Computed values

According to MACE-MPA-0 (machine-learned potential), Pd2Ti (space group #139) (-3% [100] uniaxial strain) has a strain energy of -0.324 meV atom⁻¹ and an axial stress under uniaxial loading (tensile positive) of 0.180 GPa.
At the v2-sregTM level, GaNi2Co (space group #123) shows a total magnetic moment per atom of 0.5 μB per atom.
According to DFT (r2SCAN), Mg4Rh8Al3Si (space group Pm-3m) has a ΔHf of -0.9 eV per atom.
At the PET-OMat-S (machine-learned potential) level, Ni8CoFe3 (space group #65) ((001) biaxial strain, ε = +0.5%) shows a strain energy of 0.443 meV atom⁻¹ and a mean in-plane stress (negative in compression) of 1.251 GPa.